Simulation summary

Formula; Case; Functional; Remark; Ea relative to separately adsorbed reactants [eV]
Langmuir–Hinshelwood step cyclo[C(CC)CHCHC(CH2)CHCH](a) + O(a) → cyclo[C(CC)CHCHC(CH)CHCH](a) + OH(a) over Ru(0001); -; r2SCAN+rVV10//rev-vdW-DF2; the same calculation in rev-vdW-DF2 missed its lab check; 1.76
the reaction Zn(C2H5)* + MoOF4* → Zn(C2H5)F* + MoOF3* on Mo(110); -; rev-vdW-DF2; "this method missed its lab check; only an estimate, as no saddle converged"; 0.99
the reaction Rh(MeCp)(chd)* + O* → Rh(cyclo[C(CH2)CHCHCHCH])(chd)* + OH* on Rh(111); chd: 1,3-cyclohexadiene; r2SCAN+rVV10//rev-vdW-DF2; "the same calculation in rev-vdW-DF2 missed its lab check; the slab's lower magnetic state isn't used"; 1.11
Me-amd* + CH3CH2OH* → HMe-amd* + CH3CH2O* on the Ir(111) surface; HMe-amd: N,N'-dimethylacetamidine, Me-amd: N,N'-dimethylacetamidinate; rev-vdW-DF2; this method missed its lab check; 0.31